CdSiP2 in I-42d was studied in PBEsol, with HSE06's band energies, where its electron weighted mobility μw (mobility × DOS mass^(3/2)) equals 120 cm²/(V s), its μ(m*_DOS/m0)^(3/2) for holes equals 92 cm²/(V s), its μp in the basal plane of a uniaxial (tetragonal, trigonal or hexagonal) crystal equals 270 cm²/(V s), its μe ∥ c in a uniaxial crystal equals 380 cm²/(V s) and its μ_amb equals 420.2 cm²/(V s).